GGA-PBEsol gives elpasolite Cs2NaYbCl6 (+2.4% biaxial strain in the (001) plane) a volume of 30.6 Å³ per atom.
r2SCAN meta-GGA predicts that Pb2SnTiO6 (space group Fm-3m) has a formation energy of -2.08 eV per atom.